[r2SCAN molecular dynamics] initially bare Ge(100), with buckled dimers (p(2×2)), then modified (added HF: 6.3 per nm²), recoil ejection of HF from the surface, kick along the outward normal to the group HF as a whole, which has no covalent bonds to the surface and whose F is outermost, 1.28 nm² cell at 0 K, one trajectory after a recoil of 1.415 eV (remark: may be off, as the trajectory didn't conserve energy well): force on the HF group directed back towards the surface at 14.8 fs = 0.54 eV/Å, force on the HF group directed back towards the surface at 29.8 fs = 0.38 eV/Å, force on the HF group directed back towards the surface at 47.8 fs = 0.36 eV/Å, force on the HF group directed back towards the surface at 65.8 fs = 0.28 eV/Å, force on the HF group directed back towards the surface at 86.8 fs = 0.17 eV/Å, force on the HF group directed back towards the surface at 110.8 fs = 0.16 eV/Å